DFT results

When the reactant adduct in the vapor-phase ligand-exchange step SiHCl$_2$CH$_3$ + Al(CH$_3$)$_3$ → SiCl$_2$(CH$_3$)$_2$ + AlH(CH$_3$)$_2$ (multiplicity: singlet) is calculated with ωB97X-D3(BJ), the Al-H internuclear distance for the bond formed in going from reactants to products is 3.36 Å and the Al-H Mayer bond order (bond formed by the reaction) is 0.00.